{"compound": "tetragonal Hf-In-Ga compound HfIn₂Ga", "space_group": "#119", "method": "hybrid DFT (HSE06)", "heat of formation [eV/atom]": -0.18}
{"compound": "tetragonal Mo-Ni-Cu compound MoNi₂Cu", "space_group": "#123", "method": "DFT (PBEsol)", "heat of formation [eV/atom]": -0.02}
{"compound": "rhombohedral strontium calcium arsenide Sr₇CaAs₄", "space_group": "#160", "method": "DFT (PBEsol)", "heat of formation [eV/atom]": -0.86}
{"compound": "tetragonal tantalum vanadium carbide Ta₂VC₃", "space_group": "#129", "method": "DFT (PBEsol)", "heat of formation [eV/atom]": -0.59}